Crystal	Symmetry	Case	Functional	Remark	Result
elementary step Rh(PF₃)₂* + AlH₃Cl* → RhH(PF₃)₂* + AlH₂Cl* on Al/Rh-terminated RhAl(110)	-	-	RPBE//rev-vdW-DF2	this method puts whole depositions too far uphill	reaction energy with each species adsorbed separately -0.36 eV
amorphous InGaZnO4	-	O atom (bonded to 2 In, 1 Ga and 1 Zn at 1.87 to 2.37 Å), defect-free, quenched sample 4	r²SCAN with semicore states	such values missed their lab check; a learned potential made the glass	¹⁷O C_Q 2.50 MHz
the gas-phase dissociative ionization e⁻ + SiMe2(NEt2) → SiMe(NEt2) + CH3⁺ + 2 e⁻	-	-	r²SCAN-D4//ωB97X-D3(BJ)	not checked against measurements	thermochemical threshold Eth(0 K) 12.27 eV
gaseous AlOF2	-	name: difluorooxoaluminium	binary-encounter-Bethe (BEB) theory on Hartree-Fock orbitals with an ωB97M-V threshold	not checked against measurements	total electron impact ionisation cross-section at 15 eV 0.0510 Å²; total electron impact ionisation cross-section at 20 eV 0.577 Å²; total electron impact ionisation cross-section at 30 eV 2.21 Å²; total electron impact ionisation cross-section at 50 eV 3.99 Å²; total electron impact ionisation cross-section at 70 eV 4.75 Å²; total electron impact ionisation cross-section at 100 eV 5.09 Å²
LaF₃ (bulk)	P-3c1	etch reaction LaF3(s) + 3 Hhfac(g) → La(hfac)3(g) + 3 HF(g)	ωB97M-V//r²SCAN+rVV10	only r2SCAN+rVV10 has a lab check's verdict	overall reaction energy, normalized per atom removed 3.28 eV
amorphous SiO2 on rutile SnO2(101)	-	model's 46 Sn atoms bonded to six O in the rutile SnO2 in a stack	PBEsol on HSE06 geometries	atoms' shifts narrowly missed their lab check; one small model of the interface	mean initial-state Sn 3d binding-energy shift (relative to the mean line inside the rutile SnO2) 0.02 eV; lowest initial-state Sn 3d binding-energy shift (relative to the mean line inside the rutile SnO2) -0.63 eV; highest initial-state Sn 3d binding-energy shift (relative to the mean line inside the rutile SnO2) 0.57 eV
cubic scandium trialuminide (Al₃Sc)	Pm3̄m	Pd_Al at the (111) APB, 1/2[11̄0] translation across the fault plane	RPBE on rescaled r²SCAN geometries (VASP)	not checked against measurements	ΔE_seg (site adjacent to the fault plane, nearest position, negative = segregation favored) 0.243 eV; minimum segregation energy among sites near the fault, negative if attractive 0.115 eV
zinc-blende GaSb	F-43m	Te on Sb's site, charge +1, no free-carrier scattering, 1e20 defects/cm³	r²SCAN + T-matrix and Boltzmann transport	this method missed its lab check on dopants that give free carriers; the defect's scattering is probably a little low	mean phonon-defect scattering rate τ⁻¹ at 0.5 THz from the force-constant perturbation VK alone 0.0063 ns⁻¹; mean phonon-defect scattering rate τ⁻¹ at 1 THz from the force-constant perturbation VK alone 0.19 ns⁻¹; mean phonon-defect scattering rate τ⁻¹ at 1.5 THz from the force-constant perturbation VK alone 3.6 ns⁻¹; mean phonon-defect scattering rate τ⁻¹ at 2 THz from the force-constant perturbation VK alone 6.7 ns⁻¹; mean phonon-defect scattering rate τ⁻¹ at 3 THz from the force-constant perturbation VK alone 2.8 ns⁻¹
the gas-phase reaction [Al(SiH3)3]2 → 2 Al(SiH3)3	-	-	a collision-limit estimate on ωB97M(2)//PBE0-D3(BJ)	not checked against measurements	upper-bound log10 k(p→∞) at 200 °C, with k in s⁻¹ 10.1; upper-bound log10 k(p→∞) at 300 °C, with k in s⁻¹ 12.1
zb-Al₀.₆₇Sc₀.₃₃N supercell with Be substituted at 12.5% of the cation positions and 4.17% of the N positions emptied to compensate	-	zero stress, one Al₂₆Sc₁₆Be₆N₄₆ special quasirandom structure (SQS)	PBEsol	not checked against measurements	energy referenced to the wurtzite polymorph 94.4 meV per formula unit
Ru(0001) with a quarter monolayer of atomic oxygen adsorbed at hcp hollows in a (2×2) arrangement	-	O atom (bonded to H and C; donating an H bond to O) of intact adsorbed hexafluoroacetylacetone (enol), 0.99 nm⁻² coverage	RPBE ΔSCF on r²SCAN+rVV10 geometries	its lab check passed, but had no case like this	BE(O 1s) relative to the Fermi edge with single-line experimental calibration 532.93 eV
wurtzite Zn0.67Mg0.33O with Zr on 4.17% of the cation sites and compensating vacancies on 4.17% of the cation sites	-	stress-free, one quasi-random Zn28Mg16Zr2O48 cell	PBEsol	the same calculation in r2SCAN+rVV10 missed its lab check	optical dielectric constant normal to the c-axis 3.97; ε∞ parallel to c 4.10